Computed values

At the PBEsol on r2SCAN geometries level, one extra Bi atom in porous carbon-doped silicon oxide (SiCOH) with two methyl groups for each three Si (q = +1, midgap Fermi level, mean over the most stable site in each supercell) (remark: not checked against measurements; the glass is a bond-switching model) shows a solution energy (against bulk Bi) of 3.03 eV and a solution energy (against a free Bi atom) of 0.13 eV. At the r2SCAN+rVV10 level, the ligand transfer F* + HCOOH → HCOO* + HF, which hands HCOO to a top Zn atom (originally bonded to 5 F) on ZnF2(110) (1.65 nm² cell) (remark: not checked against measurements) shows an adsorption energy before reaction (negative if bound) of -1.45 eV, a reaction energy (from the separated reactants to the adsorbed products, before desorption) of -0.92 eV and a reaction energy (from the separated reactants to the separated products, in the surface's lowest form found) of -0.61 eV. At the rev-vdW-DF2 level, the reaction ZrCpCl3* → ZrCl3* + (Cp)* on Si-terminated ZrSi2(021) (axes c < a < b) shows a Zr-C distance in the transition state (breaking bond) of 2.61 Å, a magnitude of the transition state's imaginary frequency (rigid slab) of 53 cm-1, a net Bader charge on the adsorbate in the transition state of -0.35 e and a zero-point correction to the forward barrier of -0.09 eV. According to r2SCAN meta-GGA, Al3Sc in Pm-3m (L12 structure, in hydrostatic tension) (remark: past the first instability in r2SCAN) has a volume change (at 12% mean linear strain) of 40.5 %, a volume change (at 14% mean linear strain) of 48.2 %, a volume change (at 16% mean linear strain) of 56.1 %, a volume change (at 18% mean linear strain) of 64.3 % and a volume change (at 20% mean linear strain) of 72.8 %. According to HSE06 ΔSCF on r2SCAN+rVV10 geometries, a C atom (bonded to 3 H and N; one of 6 alike) of intact adsorbed ZrCp(NMe2)3 on pristine GaAs (110) facet (areal coverage of 0.74 per square nanometer) (remark: not checked against measurements) has a core-level C 1s binding-energy shift (relative to C bonded to 3 H and N in gaseous ZrCp(NMe2)3) of -0.22 eV. At the r2SCAN + Landauer transport level, Al substituting for Cu at the Σ5 (310)[001] symmetric tilt grain boundary in θ-CuAl2 (2.2 at/nm² of solute) (remark: this method missed its lab check on pure metals' clean boundaries; may include another fault beside the boundary; the solute hardly binds there; the solute's site lies off the boundary plane; may not be converged) shows a specific resistance added to the clean boundary's of 0.088 fΩ m², a specific resistance of 0.590 fΩ m², a mean electron reflection probability of 35.3 % and a Landauer conductance per area of 0.5983 ×10¹⁵ S/m². At the r2SCAN meta-GGA level, a substitutional Mg impurity at the B site complexed with H in an interstitial position (Mg_B–H_i) in h-BN (at the measured lattice, charge +1, C1 but nearly Cs symmetry, local vibrational mode: the only one, mainly a stretch of N-H) shows a harmonic wavenumber of 3431 cm-1, a harmonic wavenumber (D in place of the defect's H) of 2509 cm-1 and a harmonic wavenumber (¹⁵N in place of ¹⁴N at an N 1.02 Å from the defect's H) of 3423 cm-1. According to r2SCAN+rVV10, the reaction Si-H* + ZrI4 → Si-ZrI3* + HI (ligand exchange on a hydrogen-ended surface) on H-terminated Si(100)-(2×1) with one H per dimer atom (1.18 nm² surface cell) (remark: not checked against measurements) has an activation barrier (from the adsorbed state) of 1.68 eV, a transition-state energy (relative to the separated reactants) of 1.21 eV, a reverse barrier (from the adsorbed products) of 0.04 eV and an overall barrier (largest rise from any state to a later one, desorption included) of 1.71 eV. At the PBEsol on HSE06 geometries level, a substitutional Li impurity at the Ga site complexed with the O vacancy (Li_Ga–V_O) in beta-Ga2O3 in C2/m (charge +2, spin 1, on the Ga site with 4 O at a mean 1.84 Å and the O site with 3 Ga at a mean 1.91 Å, about Cs symmetry, nucleus: Ga with 6 O at 1.94 to 2.12 Å, 3.45 Å from the atom with the most spin, mean of 2 alike) (remark: the isotropic part lacks core polarization) shows an isotropic ⁶⁹Ga hyperfine coupling a of -8.89 MHz and an axial ⁶⁹Ga hyperfine coupling b (A∥ = a + 2b) of 0.17 MHz. At the r2SCAN+rVV10 level, the short-circuited Ag/PbTiO3/Ag heterostructure (tetragonal P4mm film, all layers (001)-oriented) (16 cation planes, TiO2/PbO terminated (bottom/top), fcc Ag electrodes strained to the film, abrupt monodomain model, P pointing toward the top interface) (remark: not checked against measurements; the electrode is strained by up to 5.0%; sensitive to the k-mesh; a band edge is near the Fermi level in r2SCAN+rVV10, so carriers may spill into the film) shows an out-of-plane electric field in the film (negative if it opposes the polarization) of -3.0 MV/cm. At the DFT (PBEsol) level, Zn-substituted rocksalt MgO (8 Zn_Mg per 16-f.u. cell) (SQS, no configurational averaging, zero stress, space group: P1, pseudocubic axes: a ≤ b ≤ c) (remark: not checked against measurements; includes local shifts around the defects) shows a mean polar displacement of Mg along a of 0.000 Å, a mean polar displacement of Mg along b of 0.000 Å, a mean polar displacement of Mg along c of 0.000 Å and an ionic polarization from formal charges of 0.1 μC/cm². According to RPBE//r2SCAN+rVV10, the removal of one surface atom as ZrF4(g) on structurally rearranged, initially clean (001) face of monoclinic ZrO2 with 2.8 oxygen atoms per square nanometer each replaced by 2 F (surface unit cell of 1.07 nm²) (remark: not checked against measurements; an upper bound) has a removal energy (at the easiest site found, with any ligands taken from the surface) of 3.47 eV. At the HSE06 on r2SCAN geometries level, a Zn atom (bonded to 4 O; 3.93 Å from the defect) at an O vacancy (charge +2; the missing O was bonded to 2 In and 2 Zn; nearest metals Zn at 2.1 Å, In at 2.3 Å, In at 2.3 Å, Zn at 2.4 Å and Zn at 3.5 Å) in amorphous InGaZnO_x (In/Ga/Zn molar ratio 2/1/3) (remark: such values missed their lab check; a learned potential made the glass; the sign means little, as η is near 1) shows a quadrupole coupling C_Q of ⁶⁷Zn of -17.3 MHz. At the RPBE on r2SCAN geometries level, Cr in an interstitial position (Cr_i) in CTa in Fm-3m (remark: not checked against measurements) shows a solution energy (against bulk Cr) of 6.95 eV. According to r2SCAN + T-matrix and Boltzmann transport, substitutional Ta (Ta_Ge) in Ge (charge state +1, off-site Ta (interstitial–vacancy-like), free-carrier scattering neglected, defect concentration 1×10²⁰ cm⁻³) (remark: this method missed its lab check on dopants that give free carriers) has a lattice thermal conductivity at 300 K (with only the defect's mass change) of 41.6 W/(m K) and a lattice thermal conductivity at 300 K (with only the defect's force-constant change) of 30.3 W/(m K). According to LAK on r2SCAN geometries, an In atom (bonded to 5 O; to 6 O without the defect; 2.67 Å from the defect) at an O vacancy (charge +2; the missing O was bonded to 2 In and 2 Zn; nearest metals Zn at 2.1 Å, In at 2.4 Å, Zn at 2.5 Å, In at 2.7 Å and In at 3.2 Å) in amorphous oxide of In and Zn in the atomic ratio 2:1 (remark: such values missed their lab check, which had only other elements; a learned potential made the glass; the sign means little, as η is near 1) has a quadrupole coupling C_Q of ¹¹⁵In of 155 MHz. At the r2SCAN+rVV10 level, orthorhombic antipolar HfO2 (space group No. 61, Pbca) containing calcium on 6.25% of its cation sites and charge-balancing oxygen vacancies on 3.12% of its O sites (on a (001) polar-phase template at 0% epitaxial strain, in its own energetically favored orientation, one Hf30Ca2O62 quasirandom configuration) shows a mean Bader charge of Ca of 1.59 e, a mean Bader charge of Hf of 2.72 e and a mean Bader charge of O of -1.37 e. According to optB88-vdW//rev-vdW-DF2, the reaction SiH3Cl* → SiH2Cl* + H* on Ni/Si-terminated NiSi(111) precovered with 1.9 acac per nm² (1.54 nm² cell, acac: acetylacetonate) (remark: not checked against measurements) has a reaction energy (each species adsorbed separately) of -0.81 eV. According to r2SCAN meta-GGA, dissolved Ir in Ta in P42/mnm (remark: this method missed its lab check) has an equilibrium activation energy of diffusion as an interstitial, from its most stable site of 4.54 eV. At the HSE06 hybrid DFT level, a substitutional O impurity at the Sb site (O_Sb) in ordered AlSb0.125As0.875 in F-43m (chemically ordered alloy) shows a distance from the O atom to its nearest neighbour, Al (charge +1) of 1.93 Å, a displacement of the O atom from the lattice site (charge +1) of 0.56 Å, a distance from the O atom to its nearest neighbour, Al (charge 0) of 1.91 Å, a displacement of the O atom from the lattice site (charge 0) of 0.68 Å, a distance from the O atom to its nearest neighbour, Al (charge -1) of 1.84 Å and a displacement of the O atom from the lattice site (charge -1) of 0.85 Å. At the DFT (PBEsol) level, the band of the symmetric C-H stretch of CH3 bonded to N (2 modes per cell) at the reacting site after the step O-HfCl3* + Me2NNH2 → O-HfCl2(NHNMe2)* + HCl (earlier: HfCl4 binds at O-H and loses Cl as HCl) on α-cristobalite SiO2(101) with a single-silanol density of 4.9 nm⁻² (1.6 nm² supercell) (remark: such values missed their lab check in r2SCAN+rVV10; the product may have lower forms) shows a harmonic wavenumber (intensity-weighted mean) of 2922 cm-1. According to ωB97X-D3(BJ), the gas-phase protolysis WH2Cp2 + PH3 → WH(PH2)Cp2 + H2 has a reaction entropy at 298 K and 1 bar of -26.8 J/(mol K) and a zero-point contribution to the reaction enthalpy of -7.4 kJ/mol. According to PBEsol on r2SCAN geometries, solute Re atoms in NTa in P-62m (element-rich limits at μ_i = μ_i(pure element) or where a vacancy formation energy reaches zero, other compounds neglected) (remark: the same calculation in r2SCAN missed its lab check; may not be converged with the cell's size; this route is in doubt) has an equilibrium activation energy of diffusion by Ta vacancies, from its most stable site (Ta-rich) of 6.22 eV and an equilibrium activation energy of diffusion by Ta vacancies, from its most stable site (N-rich) of 3.53 eV. According to HSE06 (partly with r2SCAN force constants) + T-matrix and Boltzmann transport, K on Si's site in 4H-SiC in P63mc (4H polytype, quasi-cubic (k) Si site, charge +1, 2 unpaired electrons, no free-carrier scattering, 1e20 defects/cm³, averaged over directions) (remark: the same calculation in r2SCAN missed its lab check on dopants that give free carriers; the defect's scattering is probably a little low; leaves out scattering by the defect's spin or reorientation; from a small supercell, whose images affect the defect strongly) has a lattice thermal conductivity at 200 K of 261 W/(m K), a lattice thermal conductivity at 400 K of 128 W/(m K) and a lattice thermal conductivity at 600 K of 90.3 W/(m K).